DFT results

amorphous Ga-Zn oxide (Ga:Zn = 1:5), Zn atom (bonded to 4 O at 1.93 to 2.00 Å), defect-free, quenched sample 4 by r²SCAN with semicore states (remark: such values missed their lab check; a learned potential made the glass) -> C_Q(⁶⁷Zn) -17.5 MHz